Calculated properties

MACE-MPA-0 (machine-learned potential) predicts that Al4Co8Nb3Hf [Pm-3m] has a formation energy from the elements of -0.46 eV/atom.
PET-OMat-S (machine-learned potential) gives GaCuSe2 [P4_2/m] a formation energy from the elements of -0.36 eV/atom. Experiment gives GaCuSe2 (I-42d) a formation enthalpy of -316.6 kJ/mol, or -0.8203 eV/atom.
revTPSS gives MoSr3O6 [C2/m] (remark: doubtful: it includes the strain energy of another functional's geometry) a formation energy from the elements of -2.61 eV/atom.
r2SCAN gives GdNiSb2 [P4/nmm] (remark: doubtful: it includes the strain energy of another functional's geometry) a formation energy from the elements of -0.74 eV/atom.
r2SCAN predicts that NbSc2LiO6 [P2_1/c] has a formation energy from the elements of -3.27 eV/atom.
PBEsol gives NiRuY2Ge4 [Amm2] a formation energy from the elements of -0.69 eV/atom.
r2SCAN predicts that Ga2CuAgO4 [P-6m2] has a formation energy from the elements of -1.49 eV/atom.
r2SCAN gives Li2AlGaSe4 [I-4] a formation energy from the elements of -1.17 eV/atom.
r2SCAN+D3(BJ) gives Zn5ZrSc4 [P4/mmm] a formation energy from the elements of -0.41 eV/atom.
PBEsol gives MgCs2Ge [Cmcm] a formation energy from the elements of -0.09 eV/atom.
PBEsol predicts that LiPt2 [Fd-3m] has a formation energy from the elements of -0.35 eV/atom.
PET-OMat-S (machine-learned potential) predicts that Au2InSb [P2_1/m] has a formation energy from the elements of -0.13 eV/atom.
MACE-MPA-0 (machine-learned potential) predicts that Y5Se7 [C2/m] has a formation energy from the elements of -1.89 eV/atom.
vdW-DF3-opt2 predicts that HfSe2 [R-3m] has a formation energy from the elements of -1.34 eV/atom.
SevenNet-0 (machine-learned potential) gives Ta2NaCsO6 [Amm2] a formation energy from the elements of -2.55 eV/atom.
PBEsol predicts that CrTiSiC3 [P3m1] has a formation energy from the elements of 0.13 eV/atom.
SevenNet-0 (machine-learned potential) predicts that In5P2Sb3 [Immm] has a formation energy from the elements of 0.01 eV/atom.
LDA predicts that CoNa2S2 [Ibam] (remark: doubtful: it includes the strain energy of another functional's geometry) has a formation energy from the elements of -0.82 eV/atom.
AM05 predicts that Ga2PdHf6 [P-62m] has a formation energy from the elements of -0.44 eV/atom.
LDA gives NiZn2Cu5 [Pmmm] (remark: doubtful: it includes the strain energy of another functional's geometry) a formation energy from the elements of -0.07 eV/atom.
MACE-MPA-0 (machine-learned potential) gives Mn2Te [Cmcm] (remark: not the ground state; doubtful: it includes the strain energy of another functional's geometry) a formation energy from the elements of -0.08 eV/atom.
MS2 predicts that Al2LaSi2 [P-3m1] has a formation energy from the elements of -0.42 eV/atom.
PBEsol predicts that Ru3Nb2Y [P4/mmm] has a formation energy from the elements of -0.28 eV/atom.
PBEsol+D3(BJ) predicts that In2CuNaSe2Te2 [C2] (remark: doubtful: it includes the strain energy of another functional's geometry) has a formation energy from the elements of -0.36 eV/atom.
r2SCAN gives Al4HgAs4Se [R3m] a formation energy from the elements of -0.56 eV/atom.
PET-OMAD-S (machine-learned potential) predicts that SnIn3Pt4 [I4/mmm] has a formation energy from the elements of -0.34 eV/atom.
TM predicts that MoScMg2O6 [C2/m] (remark: doubtful: it includes the strain energy of another functional's geometry) has a formation energy from the elements of -2.60 eV/atom.
MACE-MPA-0 (machine-learned potential) gives ZnBa3O4 [Amm2] a formation energy from the elements of -2.19 eV/atom.
r2SCAN+D3(BJ) predicts that Zr3Se2 [I4/mmm] has a formation energy from the elements of -1.25 eV/atom.
PBEsol predicts that IrCo3Ag [R3m] has a formation energy from the elements of 0.22 eV/atom.
LDA predicts that WNb2S4Se2 [P3m1] (remark: doubtful: it includes the strain energy of another functional's geometry) has a formation energy from the elements of -1.02 eV/atom.
PBEsol gives ZrLa2O2 [I4/mmm] a formation energy from the elements of -1.84 eV/atom.